{"compound": "Q³ α-cristobalite SiO2(101) surface (4.9 SiOH nm⁻²)", "system": "band of the O-H stretch of OH bonded to Hf (the lower in wavenumber of 2 such; one mode per cell) at the reacting site before the step O-HfCl(OH)2* + H2O → O-Hf(OH)3* + HCl (earlier: HfCl4 binds at O-H and loses Cl as HCl, then H2O replaces the grafted group's Cl with OH, releasing HCl (twice)), cell area 1.6 nm²", "method": "rev-vdW-DF2", "remark": "not checked against measurements", "infrared intensity (per cell, field normal to the surface) [km/mol]": 21}